w-aluminum nitride, B–Zr complex (B(Al)–Zr(Al)), charge -1, spin 1, about Cs symmetry, nucleus: Al with 4 N at 1.83 to 1.92 Å, 3.45 Å from the atom with the most spin, mean of 2 alike by r²SCAN on HSE06 geometries (remark: sensitive to the k-mesh) -> quadrupole coupling eQVzz/h of ²⁷Al -5.79 MHz, net spin on the atom (in its Voronoi cell) 0.014 electrons
θ-Al2O3 (space group C2/m), F on O's site next to N on O's site, charge -1, spin 1/2, on the O site with 3 Al at a mean 1.83 Å and the O site with 4 Al at a mean 1.93 Å, about C1 symmetry, nucleus: Al with 3 O at 1.77 to 1.80 Å and 1 F at 1.82 Å, with the most spin by HSE06 hybrid DFT (remark: this charge is never the stable one) -> quadrupole coupling eQVzz/h of ²⁷Al 8.88 MHz, field-gradient asymmetry η 0.59, net spin on the atom (in its Voronoi cell) 0.275 electrons, net s spin on the atom (in its PAW sphere) 0.051 electrons, net p spin on the atom (in its PAW sphere) 0.053 electrons, net d spin on the atom (in its PAW sphere) 0.018 electrons